Crystal	Space group	Theory	Result
V6CN3	#146	r2SCAN meta-GGA	real part ε1 of the complex permittivity for 633 nm light -3.4; absorptive part ε2 of the complex permittivity for 633 nm light 25
OsAl	#221	r2SCAN meta-GGA	N_5d(EF) of Os in states/(eV·Os atom) 1.03; N_3p(EF) of Al in states/(eV·Al atom) 0.14
MgGaAl14	#38	r2SCAN meta-GGA	reflectance at 450 nm 94 %; reflectance at 550 nm 94 %; reflectance at 633 nm 93 %; reflectance at 650 nm 93 %
ScMgCo4	#216	r2SCAN meta-GGA	logarithmic volume derivative of the magnetic moment 0.80; bulk modulus 137 GPa
In2Sn5	#71	r2SCAN meta-GGA	In 5s orbital occupancy per atom 1.3; mean energy of the filled indium 5s states measured from the Fermi level -4.80 eV; In 5p orbital occupancy per atom 1.7; mean energy of the filled indium 5p states measured from the Fermi level -3.73 eV; Sn 5s orbital occupancy per atom 1.6; mean energy of the filled tin 5s states measured from the Fermi level -6.61 eV
Pd8ZnSb2	#71	r2SCAN meta-GGA	Pd 4d orbital occupancy per atom 9.4; mean energy of the filled palladium 4d states measured from the Fermi level -2.97 eV; Zn 3d orbital occupancy per atom 10; mean energy of the filled zinc 3d states measured from the Fermi level -7.14 eV; Sb 5s orbital occupancy per atom 1.5; mean energy of the filled antimony 5s states measured from the Fermi level -10.45 eV
K2Ga2Sn	#139	r2SCAN meta-GGA	unscreened intraband plasma energy 1.81 eV; minimum unscreened ħω_p over polarizations 1.45 eV; first (lowest) plasmon energy 10.17 eV; solar energy absorption of an opaque layer 55 %; luminous transmittance T_lum for a 10 nm thin film 25 %; width of the hyperbolic frequency range 0.00 eV
CdTaO3F	#11	r2SCAN shifted to the HSE06 gap	static refractive index n(0) 1.89; electronic contribution to the dielectric constant 3.56; n at 589 nm 1.92; long-wavelength birefringence 0.122; birefringence value (Δn) at λ = 589 nm 0.129; Abbe number (νd) 40
RbLiSb2Se4	#63	r2SCAN+rVV10	ΔE_hull 38 meV/atom; cohesion energy 3.09 eV per atom; crystal density 5.03 g/cm³; formation energy with SOC -0.725 eV per atom
MgFeRh2	#123	r2SCAN meta-GGA	average QTAIM charge of Mg 1.58 e; average QTAIM charge of Fe 0.70 e; average QTAIM charge of Rh -1.14 e
Hf2PdPtSn2	#6	r2SCAN meta-GGA	hole effective mass mh* at 4° from the (001) normal 0.69 mₑ; hole mass transverse to that direction 0.65 mₑ
CaRu4As12	Im-3	r2SCAN meta-GGA	unscreened intraband plasma energy 1.64 eV; first (lowest) plasmon energy 19.72 eV; solar energy absorption of an opaque layer 57 %; luminous transmittance T_lum for a 10 nm thin film 24 %; absorptive part ε2 of the interband dielectric function averaged from 800 to 2500 nm 15
LaCoB3O7	#67	r2SCAN+U shifted to the HSE06 gap	na(589 nm) 1.88; refractive index for 589 nm light polarised parallel to the b-axis 1.87; index of refraction along c at a wavelength of 589 nm 1.89
RhCu3Al4	#123	r2SCAN meta-GGA	heat of formation -0.4 eV per atom
CeRhAs	Pnma	r2SCAN meta-GGA	nearest-neighbour Rh–As distance 2.48 Å; nearest-neighbour Ce–Rh distance 2.74 Å
Sr2Pt4AuSb3	P-4m2	r2SCAN meta-GGA	electronic density of states at the Fermi level N(EF) 0.38 per eV per atom